Computed values

r²SCAN+rVV10 gives PdSiSe3 [No. 12] (at 600 K) a median velocity of phonons carrying heat along the worst-conducting direction of 0.88 km s⁻¹ and a median lifetime of heat-carrying phonons along the direction of lowest thermal conductivity of 13 ps.

r2SCAN gives orthorhombic-I ZrO2 [Pbca] (at 300 K) a wavenumber below which vibrational modes carry 50% of the heat current of 96 cm^-1 and a wavenumber below which vibrational modes carry 90% of the heat current of 307 cm^-1.

r²SCAN + SOC predicts that spinel ZnRh2O4 (remark: The undoped crystal's own electrons and holes change the coefficient by 10 μV/K or more up to 10¹⁸ per cm³ at 900 K, and the second set's often at heavier doping and lower temperature too. Those values hang on the gap, and on giving electrons and holes the same relaxation time. r2SCAN usually makes a gap too narrow. HSE06 gives these bands a gap of 2.92 eV) has a number density of carriers of each sign without doping at 900 K of 2e+17 cm^-3.

r2SCAN gives antifluorite Mg2Si a high-frequency dielectric constant ε∞ of 12.8, an ionic dielectric constant ε_ion of 6.96, an index of refraction of 3.57, a birefringence of 0.000, an optical reflectivity at photon energies below Eg of 0.317 and a high-frequency polarizability α∞ of 12.1 Å³ per formula unit. In the lab, Mg2Si (Fm-3m) shows an electronic permittivity of 13.3 and a refractive index of 3.65.

r²SCAN + SOC predicts that Ag2Al2TeSe3 [C2] has a number density of carriers of each sign without doping at 900 K of 1.5e+15 cm^-3.

HSE06 + SOC gives electrons in BaSc2S4 [Pnma] a Seebeck coefficient S at T = 600 K and doping concentration 1e+18 cm⁻³ of -525 μV K⁻¹, a Seebeck coefficient S at T = 600 K and doping concentration 1e+19 cm⁻³ of -329 μV K⁻¹, a Seebeck coefficient S at T = 600 K and doping concentration 1e+20 cm⁻³ of -147 μV K⁻¹ and a Seebeck coefficient S at T = 600 K and doping concentration 1e+21 cm⁻³ of -39 μV K⁻¹.

r²SCAN and r²SCAN+rVV10 predicts that Cs2PoBr6 [No. 225] has a max. polar LO freq. of 200 cm^-1.

r²SCAN+rVV10 gives CdSnSbP [No. 24] (at 600 K) a cubic anharmonicity of the forces at classical thermal amplitudes as a percentage of the harmonic term of 27, a percent of heat-carrying phonon scattering due to four-phonon processes of 28 and a percentage contribution of tunneling to thermal conductivity of 4.